Calculations on Pb₃SiO₅ (I4/mcm) with RS-DDH yield a calculated minimum direct energy gap of 2.920 eV.

With hybrid DFT (HSE06), we obtain for Mg2BeCd3Te6 (P3m1) (-1% biaxial strain in the (0001) plane) a calculated minimum direct energy gap of 1.954 eV, a harmonic mean of the directional hole effective masses of 0.346 mₑ, an E_strained − E_unstrained of 1.612 meV/atom and a mean biaxial stress (tension positive) of -0.726 GPa.

Calculations on RbCuWO₄ (I4̄) ((001) in-plane biaxial strain of -3%) with hybrid DFT (HSE06) yield a calculated minimum direct energy gap of 3.690 eV, an E_strained − E_unstrained of 5.419 meV/atom and a mean biaxial stress (tension positive) of -1.370 GPa.

Calculations on InGa₄P₂As₃ (Imm2) ((001) in-plane biaxial strain of -3%) with DFT (PBEsol) yield a calculated minimum direct energy gap of 0.612 eV.

With hybrid DFT (HSE06), we obtain for BeAg₂SnTe₄ (Ama2) a calculated minimum direct energy gap of 0.589 eV.

Calculations on WAlO₄ (C2/m) with DD-r2SCANH yield a calculated minimum direct energy gap of 2.765 eV.

Calculations on C₅H₄F₂OS₂ (C2/c) ((100) in-plane biaxial strain of +1%) with HSE06+D3 yield a calculated minimum direct energy gap of 4.546 eV.

With DSH, we obtain for CBr₂Se₄ (Pna2₁) (+0.75% uniaxial deformation along [010]) a calculated minimum direct energy gap of 3.133 eV.

With hybrid DFT (HSE06), we obtain for ZrGeO₄ (zirconium germanate) (P4/nbm) ((001) in-plane biaxial strain of -1%) a calculated minimum direct energy gap of 5.503 eV, an E_strained − E_unstrained of 3.027 meV/atom and a mean biaxial stress (tension positive) of -4.806 GPa.

Calculations on Nb₂MoO₈ (Cmm2) (P = 2.5 GPa) with DD-RSH-CAM yield a calculated minimum direct energy gap of 3.616 eV.

Calculations on Zr2TiS2Se4 (P3m1) with vdW-DF2 (remark: doubtful: the gap is so narrow that the bands may be crossed or inverted) yield a calculated minimum direct energy gap of 0.233 eV.

Calculations on corundum-type Mg4Ta2O9 (P-3c1) (at 6 GPa) with hybrid DFT (HSE06) yield a calculated minimum direct energy gap of 5.988 eV.

With DFT (PBEsol), we obtain for Mg₂Zn₄SeTe₅ (P3m1) a calculated minimum direct energy gap of 0.782 eV.

With r2SCAN+D3(BJ), we obtain for WMo₂S₂Se₂Te₂ (P3m1) ((0001) in-plane biaxial strain of -1%) (remark: doubtful: the gap is so narrow that the bands may be crossed or inverted) a calculated minimum direct energy gap of 0.379 eV.

Calculations on WSe₃O₁₂ (C2) (-2% uniaxial deformation along [001]) with hybrid DFT (HSE06) yield a calculated minimum direct energy gap of 1.810 eV, an E_strained − E_unstrained of 3.541 meV/atom and a σ (uniaxial, tension positive) of -5.568 GPa.

With HISS, we obtain for CsHSe (P2₁/m) a calculated minimum direct energy gap of 4.068 eV and a harmonic mean of the directional hole effective masses of 1.074 mₑ.